Calculated properties

Formula	Symmetry	Case	Functional	Remark	Result
Cu	No. 225	(111) facet, slab: large	RPBE	relaxed again to a volume 8% larger than its try's	adsorption energy of atomic sulfur at the GGA-RPBE level -0.91 eV
stillwellite-type BaBPO5	-	-	DFT-HSE06	-	computed minimum direct band gap 7.53 eV; computed band gap with SOC 7.53 eV